## SnAu2Ba2 (space group Immm)
r²SCAN results
V/N: 31 Å3/atom

## Ge3Si2 (space group I-4m2), neutral germanium antisite on the silicon site (site 1 of 2), supercell size: 30 atoms, chemical potential limit: Si-rich
r²SCAN results
E_f: 0.0 eV

## Pt2Se3Te (space group P2/m), two-dimensional crystal, 1-layer
r²SCAN results
electron affinity: 4.8 eV

## La2NiTiO6 (space group P21/c), (010) surface, 11.1 Å film
WC results
electron affinity: 4.1 eV

## NiO2, fluorine at the oxygen position in a sheet, 1 out of 24
r²SCAN+rVV10 results
remark: doubtful: differences from other cells or methods may come from unequal k-meshes, smearings or other settings
maximum atom-resolved spin moment: 0.352 μ_B

## PdCaSeO6 (space group P312), neutral hydrogen at an interstitial site, 27-site supercell, all Δμ = 0 relative to the elemental phases
MACE-MPA-0 (machine-learned potential) results
E_f: -1.2 eV

## AlZn2Ba (11-20) surface (space group R3m), t_film = 8.7 Å
MACE-MPA-0 (machine-learned potential) results
surface energy: 0.6 J m-2

## BZrN2Cl (space group I-4m2), carbon at the nitrogen position, 1 out of 10
r²SCAN results
lattice parameter along the a axis: 3.966 Å
cell parameter along the c axis: 8.888 Å
d_avg (doped site to nearest atom): 1.453 Å
lattice volume change on a per-atom basis: 1.448 %

## MoTa5 (100) surface (space group C2/m), t_film = 14.7 Å
HSE06 results
WF: 3.8 eV

## ZnAlNO (space group Pca21)
PBEsol results
shear modulus (VRH average): 75.67 GPa
VRH Young's modulus: 197.7 GPa
Poisson's ratio (Hill): 0.306
longitudinal sound speed in the polycrystalline material: 7.663 km s⁻¹
transverse sound velocity vt of the polycrystalline aggregate: 4.051 km s⁻¹

## CaSnCd2O4 (space group Pmm2)
SOGGA results
remark: doubtful: it relaxed to a cell whose proportions differ from the given one's by over 8%
highest Gamma-point phonon wavenumber of the calculated cell: 512.3 1/cm

## MnPdCaGe2 (100) surface (space group I-4m2), t_film = 6.2 Å
r²SCAN results
density of electronic states g(E) within roughly 0.2 eV on either side of the Fermi level: 0.450 states/eV per atom
spin polarization near EF: 25.91 %
maximum atom-resolved spin moment: 3.979 μ_B

## Ba2Sc2Sb2P (space group I4/mmm), (100) surface, 4.9 Å film
r²SCAN+SOC results
WF: 2.2 eV

## AuPtCa2 (010) surface (space group Amm2), t_film = 5.8 Å
MS-PBEl results
WF: 3.0 eV

## Ga2TeSe (space group Pnma), two-dimensional crystal, 1-layer
r²SCAN+D3(BJ) results
VBM depth below vacuum: 5.7 eV

## Zn4AuCa5 (space group P4/mmm), neutral zinc vacancy (site 1 of 2), 40-site supercell, all Δμ = 0 relative to the elemental phases
PBEsol results
E_f: 0.7 eV

## TiZr2Se3Te3 (space group P3m1)
r²SCAN+D3(BJ) results
lattice parameter along the a axis: 3.807 Å
cell parameter along the c axis: 19.35 Å

## TcP3 (010) surface (space group Pnma), t_film = 4.6 Å
HSE06 results
theoretical Eg (direct): 0.909 eV

## InNi3 (space group P6_3/mmc), tin at the indium position, 1 out of 6
BLYP results
density of electronic states g(E) within roughly 0.4 eV on either side of the Fermi level: 1.118 states/eV per atom
total magnetic moment per cell: 2.046 μ_B
maximum atom-resolved spin moment: 0.134 μ_B

## Ag2CdO4 (space group C2/c)
HSE06 results
theoretical largest energy gap near the Fermi level: 2.217 eV
theoretical energy gap between occupied and unoccupied states: 2.217 eV

## HgTl2Se2 (space group Pbam)
rev-vdW-DF2 results
theoretical band gap: 0.6 eV

## Hf3Zr2CN4 (space group I4mm), P substituting for C, 1 in 5
r²SCAN+SOC results
remark: doubtful: it includes the strain energy of another functional's geometry
substitutional energy: 1.8 eV

## CsAgCl2 (space group P4/nmm), neutral Cu interstitial, 32-atom cell
r²SCAN results
maximum host-atom displacement: 0.539 Å

## Zr2Hf4C3N3 (space group Pmm2), neutral hafnium vacancy (site 4 of 4), 24-atom supercell
r²SCAN results
density of electronic states g(E) within roughly 0.4 eV on either side of the Fermi level: 0.137 states/eV per atom